Computed values

- near-interfacial V_Ge center in a SiO2-on-Ge(001) stack, 2.0 Å past interface 1 into germanium, position bonded to 4 Ge, electron chemical potential at the Ge VBM, atomic chemical potential from Ge: HISS (remark: one site in one model; not converged with the cell's size; not checked against measurements) formation energy of the defect with charge q = 0 3.22 eV, formation energy of the defect with charge q = -1 3.54 eV, formation energy of the defect with charge q = -2 3.92 eV, formation energy of the defect with charge q = -3 5.17 eV, formation energy of the defect with charge q = -4 6.72 eV
- non-crystalline In-Ga oxide of metal composition In:Ga = 3:1, O atom (bonded to 1 In and 2 Ga; 2.63 Å from the defect) at an O vacancy (charge +2; the missing O was bonded to 2 In and 1 Ga; nearest metals Ga at 2.3 Å, In at 2.5 Å, In at 2.5 Å, Ga at 2.6 Å and In at 2.9 Å): LAK on r2SCAN geometries (remark: such values missed their lab check; a learned potential made the glass) oxygen-17 quadrupolar coupling C_Q 4.02 MHz